First-principles data

| formula | space group | method | computed band gap Eg [eV] |
|---|---|---|---|
| Li4NCl | R-3m | HSE06 | 2.84 |
| BaI2 | Fm-3m | HSE06 | 4.51 |
| Th3RhIr2Sn3 | P-6 | r2SCAN | 0.00 |
| PbLu3V4O16 | I-42m | HSE06 | 2.14 |
| Th2Ge | I4/mcm | PBE | 0.00 |
| ReP2 | Pnnm | r2SCAN | 0.00 |
| alpha-NaAlO2 | R-3m | HSE06 | 6.86 |
| TiOBr2 | C2/m | HSE06+D3 | 2.49 |